First-principles data

r2SCAN gives copper substituted for silicon at the (101) twin boundary in MnP-structured NiSi (solute coverage of 0.99 nm⁻²) (remark: not checked against measurements; a lower structure may exist) a segregation energy from the same sort of site in bulk NiSi (negative if bound) at the most stable site of -0.11 eV.